Computed values

MoN [Pnma], Co on Mo's site, rich limits set by the pure elements or spontaneous vacancies, ignoring other compounds by PBEsol on r2SCAN geometries (remark: not checked against measurements; the perfect host can distort, which makes this less sure) -> dissolution energy of Co from bulk Co (Mo-rich) 1.63 eV, dissolution energy of Co from bulk Co (N-rich) 0.56 eV